formula	system	method	remark	segregation energy from a substitutional site in bulk Ir (negative if bound) [eV]
Si solute at the CSL-matched Ir(111)‖Ti(0001) interface	substituting on the most open Ir site, one solute atom per 1.02 nm², matched at 16:13 surface cells, rotated by 13.9°, Ti strained by 2.7% and 2.7%	r²SCAN	not checked against measurements; an idealized interface, with no sites tried inside the Ti; the interface's composition is only metastable; a lower structure may exist	0.29
Ru at the coincidence-lattice interface between Ir(111) and Si-terminated 3C-SiC(111)	substituting on the most compressed Ir site, one solute atom per 0.77 nm², matched at 4:3 surface cells, rotated by 30°, SiC strained by 1.9% and 1.9%	r²SCAN	not checked against measurements; an idealized interface, with no sites tried inside the SiC	0.00
Ir (fcc) sigma-7 (321)[-111] symmetric tilt grain boundary with Ta solute	substituting for Ir 3.5 Å from the boundary plane, one solute atom per 0.83 nm²	r²SCAN	this method missed its lab check	0.08
Ti at the coincidence interface of Ir(111) with bcc Ta(110)	substituting on the most compressed Ir site, one solute atom per 0.77 nm², matched at 6:5 surface cells, rotated by 19.5°, Ta strained by 0.8% and -1.3%	r²SCAN	not checked against measurements; an idealized interface, with no sites tried inside the Ta	0.12